When a Ga atom (bonded to 4 O at 1.82 to 1.88 Å) (the higher in coupling of 2 such) in amorphous InGaZnO4 of low density (4.75 g/cm³) (defect-free, quenched sample 4) is calculated with HSE06 on r²SCAN geometries (remark: such values missed their lab check; a learned potential made the glass; the sign means little, as η is near 1), the quadrupole coupling C_Q of ⁷¹Ga is 16.9 MHz.
When the reaction [C7H18NSi]* + Hf(NMe2)4 → NMe2* + [C7H18NSi]Hf(NMe2)3* (Hf(NMe2)4 = tetrakis(dimethylamido)hafnium) at a full inhibitor layer of (diethylamino)trimethylsilane (bound by SiMe3(NEt2) → SiC7H18N* + ½ H2; 2.0 per nm²) on bare (110) face of tungsten (1.48 nm² of surface per supercell) is calculated with optB88-vdW//r²SCAN+rVV10 (remark: not checked against measurements; an unconfirmed saddle), the transition-state energy (relative to the separated reactants) is 1.37 eV.
When polar o-HfO₂ with 12.5% of the cations replaced by Ti ((111) thin film under 0% epitaxial strain, equal biaxial, one Hf₂₈Ti₄O₆₄ SQS supercell, single-domain, Cartesian 1 along the longest lattice vector of the polar cell, 3 along +P with fluorite as the zero of polarization) is calculated with r²SCAN (remark: not checked against measurements), the elastic constant C44 is 89 GPa, the elastic constant C55 is 74 GPa and the elastic constant C66 is 125 GPa.
We ran r²SCAN-D4/SMD//B3LYP-D4 on the rupture of the Si–Cl bond in SiCl(OH)₂-Cl on reaction with F⁻ in aqueous medium (3 extra explicit H2O, [etchant] = 1 M, associative pathway) (remark: this method missed its lab check) and found that its Gibbs energy of the reactant complex relative to the separated reactants (25 °C) is -8.3 kJ/mol, its Gibbs energy of the first transition state relative to the separated reactants (Si-F forms, 25 °C) is 24.4 kJ/mol, its Gibbs energy of the intermediate relative to the separated reactants (adduct, 25 °C) is -30.1 kJ/mol, its Gibbs energy of the second transition state relative to the separated reactants (Si-Cl breaks, 25 °C) is -25.5 kJ/mol and its Gibbs energy of the product complex relative to the separated reactants (25 °C) is -82.1 kJ/mol.
When gaseous YI(OH) (name: hydroxoiodoyttrium) is calculated with ωB97M-V//ωB97X-D3(BJ) (remark: not checked against measurements), the adiabatic electron affinity is 1.22 eV.
We ran PBE0-D3(BJ)//ωB97X-D3(BJ) on the reactant complex of the gas-phase reaction HfCpCl3 + Si(O)(OSiH3)2 → Hf(OSiCl(OSiH3)2)CpCl2 (singlet; second reactant: a molecular model of a silanone, which is an Si=O; surface modeled: silica) (remark: not checked against measurements) and found that its enthalpy at 298 K relative to the separated reactants is -97.0 kJ/mol.
When the reaction Ru(C6H6)* → Ru(cyclo[CCHCHCHCHCH])* + H* on Ru/Si-terminated CsCl-type RuSi(110) is calculated with optB88-vdW//rev-vdW-DF2 (remark: the same calculation in rev-vdW-DF2 missed its lab check), the activation barrier from the adsorbed reactant is 1.78 eV.
When the aqueous cleavage of the Ge-O bond of Ge(GeH3)3-OH (a cluster model of germanium) by HF with H3O⁺ (associative mechanism, 3 additional explicit waters, preformed etchant complex at 1 mol/L) is calculated with ωB97M-V/SMD//B3LYP-D4 (remark: this method missed its lab check; the change with temperature is unreliable), the Gibbs energy barrier at 80 °C (largest rise from the reactants or any minimum reached first) is 20.3 kJ/mol and the log10 of the Eyring rate per bond in s⁻¹ (80 °C, 1 mol/L of preassociated etchant) is 9.9.